{"compound": "ordered SnS0.5Se1.5", "space_group": "P-3m1, No. 164", "system": "external pressure of 1 GPa", "method": "PBE+D3", "remark": "doubtful: the k-points may have missed a band edge, or a crossing of bands", "hole mass (harmonic mean over directions) [m_e]": 0.574}